[r2SCAN+U] Mg3Co2Mn2O8 (No. 12): magnetisation = 0.15 T, lead of parallel spins over the best other order = -45 meV per magnetic atom
[DFT (r2SCAN)] MnPt4 (No. 12): magnetisation = 0.38 T, size of the spin polarisation at Fermi level = 9 %, lead of parallel spins over the best other order = -34 meV per magnetic atom
[r2SCAN+U] double perovskite La2CoFeO6 (No. 148): magnetisation = 0.50 T, lead of parallel spins over the best other order = 35 meV per magnetic atom
[r2SCAN+rVV10] Li2VF6 (No. 10): magnetisation = 0.00 T, lead of parallel spins over the best other order = -11.7 meV per magnetic atom
[r2SCAN+rVV10] TlNb3O6 (No. 148): magnetisation = 0.00 T
[DFT (r2SCAN)] Mn10RhPd33I2 (Amm2) (remark: the magnetic order is undecided): magnetisation = 0.03 T, size of the spin polarisation at Fermi level = 6 %, lead of parallel spins over the best other order = -41 meV per magnetic atom
[r2SCAN+U] Ni3Cr2O6 (No. 12): magnetisation = 0.00 T, lead of parallel spins over the best other order = -4.2 meV per magnetic atom
[DFT (r2SCAN)] Lu2Pd (No. 139): magnetisation = 0.00 T, size of the spin polarisation at Fermi level = 0.00 %
[DFT (r2SCAN)] vanadium(IV) oxide(B): magnetisation = 0.34 T, size of the spin polarisation at Fermi level = 100 %, lead of parallel spins over the best other order = 10 meV per magnetic atom
[DFT (r2SCAN)] HoCoSn (No. 62) (remark: 4f moments left out): magnetisation = 0.00 T, size of the spin polarisation at Fermi level = 0.00 %, lead of parallel spins over the best other order = -62 meV per magnetic atom
[r2SCAN+U] K18Ni10Sn11O40 (P1) (remark: the magnetic order is undecided): magnetisation = 0.22 T
[DFT (r2SCAN)] perovskite CaCrO3: magnetisation = 0.00 T, lead of parallel spins over the best other order = -25 meV per magnetic atom
[hybrid DFT (HSE06)] LiY7Cu16O32 (No. 3) (remark: the magnetic order is undecided): magnetisation = 0.00 T, lead of parallel spins over the best other order = -1 meV per magnetic atom
[r2SCAN-L] TiRh3Al2 (No. 129): magnetisation = 0.00 T, size of the spin polarisation at Fermi level = 0.00 %
[DFT (r2SCAN)] GeRuO4 (No. 65): magnetisation = 0.00 T
[r2SCAN+U] Ba6Mn5V2O3(PO4)(P2O7)5 (P1) (remark: the magnetic order is undecided): magnetisation = 0.03 T, lead of parallel spins over the best other order = -2.1 meV per magnetic atom
[r2SCAN+U] CoSbO4 (P-421m): magnetisation = 0.00 T, lead of parallel spins over the best other order = -52 meV per magnetic atom
[DFT (r2SCAN)] Ag7CmTiV7O8F32 (P1) (remark: the magnetic order is undecided): magnetisation = 0.13 T